Computed values

We ran DFT-PBEsol on Pd2V (space group Immm, No. 71) and found that its calculated Eg is 0.00 eV.